formula; space group; theory; shear modulus μ [GPa]; E-modulus [GPa]
LiCuCdGeS₄; Pna2₁; r2SCAN meta-GGA; 22; 59
MnFeIr₂; Cmcm; r2SCAN meta-GGA; 74; 199
Li₁₀RhIrPd₈In₁₂; F4̄3m; r²SCAN+rVV10; 31; 85
Na₂Lu₄Si₈PN₁₇; Cm; r2SCAN meta-GGA; 102; 258
Sc₃HfSn₈; C222; r2SCAN meta-GGA; 42; 107
Ge₂MoO₆; C2/c; r²SCAN+U; 50; 125
Ta₄₁Si₂₃; P422; r2SCAN meta-GGA; 140; 349
Ge₂MoO₇; Cm; r2SCAN meta-GGA; 16; 36
GaSiSe; R3̄m; r²SCAN+rVV10; 26; 64
Al₄Ge₉SiO₂₆; P1̄; r²SCAN+rVV10; 150; 378
Pt₂FeGa; P2₁; r2SCAN meta-GGA; 47; 130
Mg₄TiV₃P₁₆O₄₈; P1̄; r²SCAN+U; 43; 107